Simulation summary

formula	symmetry	case	theory	result
Sr2CdAs2	Cmc2_1	-	r2SCAN+rVV10	net spin moment 0.00 μB/atom
Ru2SeS3	P21	Sb on Se's site	r2SCAN, against HSE06's band edges	position of the defect's donor level below E_CBM 1.30 eV; acceptor CTL w.r.t. VBM 0.19 eV; deepest defect transition level, from the nearer of the VBM and CBM 0.19 eV
LaBi3Ti3O12	Pc	-	r2SCAN+rVV10	formation energy -2.72 eV/atom
Ti3Cd3O	Fd-3m	(110) surface	r2SCAN	surface energy per unit area 0.95 J/m²
Ni8Si	I4/mmm	-	r2SCAN	majority-minus-minority spin polarisation of the current 38 %; minimum plasma frequency over all directions 5.35 eV; maximum plasma frequency over all directions 5.43 eV; resistivity–MFP product 7.5 10⁻¹⁶ Ω m²; ρλ along the best axis 7.0 10⁻¹⁶ Ω m²; (ρλ)_max (worst axis) 7.9 10⁻¹⁶ Ω m²
Mg2HgTe3	Cc	-	r2SCAN+rVV10	density 5.17 g/cm^3; energy above the convex hull of competing phases 12 meV/atom; cohesive energy 2.69 eV/atom
In15AlSb16(010) slab	Cm	-	r2SCAN	surface energy per unit area 0.39 J/m²
Ni7Si(100) slab	Fm-3m	-	PBEsol	surface energy per unit area 2.60 J/m²